DFT results

Si3C (R-3m)
functional: HSE06 hybrid DFT
E_f: 0.32 eV/atom

AgCs2F4Rb (Immm, no. 71)
functional: vdW-DF3-opt2
E_f: -2.36 eV/atom

BrF6Li (R-3m, no. 166)
functional: PET-MAD-S 1.6 (machine-learned potential)
E_f: -1.45 eV/atom

As5In7Sb2 (I-4m2, no. 119)
functional: r2SCAN meta-GGA
E_f: -0.33 eV/atom

HfIrLiSn (F-43m, no. 216)
functional: DFT-LDA
E_f: -0.79 eV/atom

GaPtSc (P-6m2, no. 187)
functional: r2SCAN meta-GGA
E_f: -1.07 eV/atom

Ge2LaPdZn (I-4m2, no. 119)
functional: BEEF-vdW
E_f: -0.68 eV/atom

Nb2BSb (P63/mmc)
functional: r2SCAN meta-GGA
E_f: -0.53 eV/atom

RhClI2 (C2/m)
functional: optB88-vdW
E_f: -0.71 eV/atom

Y2Ru2Zn (Immm)
functional: GGA-PBEsol
E_f: -0.31 eV/atom

Ge2Zn (Fm-3m, no. 225)
functional: HSE06 hybrid DFT
E_f: 0.32 eV/atom

Ag5Sn (C2, no. 5)
functional: HSE06 hybrid DFT
remark: doubtful: it includes the strain energy of another functional's geometry
E_f: 0.00 eV/atom

Au4Ba4BiSb3 (P-43m, no. 215)
functional: HSE06 hybrid DFT
E_f: -0.76 eV/atom

Cl4Cs2InTl (P2/m, no. 10)
functional: PET-OMat-S (machine-learned potential)
E_f: -1.58 eV/atom

I4K2Te (I4/mmm, no. 139)
functional: DFT-LDA
E_f: -1.17 eV/atom

Ba2La2O5 (C2/m, no. 12)
functional: r2SCAN meta-GGA
E_f: -3.26 eV/atom

Sc2MoC2 (C2/c)
functional: r2SCAN+SOC
E_f: -0.63 eV/atom

InPt2SrZn (I-4m2, no. 119)
functional: GGA-PBEsol
E_f: -0.63 eV/atom

Mg3Pb3Se5Te (P3m1)
functional: HSE06 hybrid DFT
E_f: -0.86 eV/atom

AsBiFr4Sb4 (Fmm2, no. 42)
functional: HSE06 hybrid DFT
remark: doubtful: it includes the strain energy of another functional's geometry
E_f: -0.37 eV/atom

CsH4P2Rb (Pm, no. 6)
functional: GGA-PBEsol
E_f: -0.29 eV/atom

GePb3Ti8 (Imm2, no. 44)
functional: MACE-MPA-0 (machine-learned potential)
E_f: -0.15 eV/atom

Co3Hf2In3Ir3Lu (Imm2, no. 44)
functional: r2SCAN meta-GGA
remark: not the ground state
E_f: -0.53 eV/atom

Au2CsH6Rb (I-4m2, no. 119)
functional: BLYP
E_f: -0.24 eV/atom

As2Ga5PSb2 (R3m, no. 160)
functional: r2SCAN meta-GGA
E_f: -0.32 eV/atom

GaAl3B2Sb6 (P3m1)
functional: r2SCAN+D3(BJ)
E_f: 0.11 eV/atom

GaHfTa (Fmmm, no. 69)
functional: HSE06 hybrid DFT
E_f: -0.44 eV/atom

AsNi5 (Cmmm, no. 65)
functional: GGA-PBEsol
E_f: -0.13 eV/atom

Fe2NScV (P4/mmm, no. 123)
functional: PET-OMat-S (machine-learned potential)
E_f: -0.31 eV/atom

HfSi4C5 (P3m1)
functional: GGA-PBEsol
E_f: -0.14 eV/atom

MgZn4Se2Te3 (I-4m2)
functional: GGA-PBEsol
E_f: -0.60 eV/atom

HfPtS2Se2 (C2/m, no. 12)
functional: rVV10
E_f: -0.89 eV/atom